[r2SCAN with semicore states] amorphous InGaZnO4 of low density (5.24 g/cm³), Ga atom (bonded to 4 O at 1.81 to 1.88 Å) (the 4th highest in coupling of 4 such), defect-free, quenched sample 3 (remark: such values missed their lab check; a learned potential made the glass): ⁷¹Ga quadrupole coupling C_Q (eQV_zz/h) = -13.4 MHz